[DFT-LDA] WS₂ (P6₃/mmc), Bi atom occupying a S lattice site, 1-in-16 replacement (remark: doubtful: the moment doesn't fit the electron count, so bands are partly filled on this k-mesh): net spin magnetisation per cell = 0.703 Bohr magnetons, maximum atom-resolved spin moment = 0.150 Bohr magnetons
[DFT (PBE)] InN, (112̄0) surface plane, t_film = 5.4 Å: CBM depth below vacuum = 4.81 eV [experiment: InN (P63mc): electron affinity 5.7 eV]
[r2SCAN meta-GGA] In₂ScN₃ (Cmc2₁), (100) surface plane, t_film = 5.3 Å: mean nearest-neighbour (NN) spacing = 2.077 Å, geometric slab thickness excluding atomic radii = 3.458 Å, minimum interatomic distance = 2.067 Å
[DFT (PBE)] CuNiCoIr (Pmm2), (110) surface plane, t_film = 4.2 Å: mean nearest-neighbour (NN) spacing = 2.487 Å, geometric slab thickness excluding atomic radii = 2.326 Å, minimum interatomic distance = 2.439 Å